Simulation summary

We ran r2SCAN+rVV10 on the band of the antisymmetric C-H stretch of CH2 bonded to two C (one mode per cell) at the reacting site after the step Ru(chd)(CO)3 → Ru(chd)(CO)2* + CO (chd = 1,3-cyclohexadiene) on α-cristobalite SiO2(101) with 4.9 single silanols per nm² (1.6 nm² cell) (remark: the product may have lower forms) and found that its d$_{avg}$ of the bonds involved in the stretching mode is 1.094 angstrom and its Cartesian force constant of the bonded pair projected onto the bond axis is 29.5 eV/Å².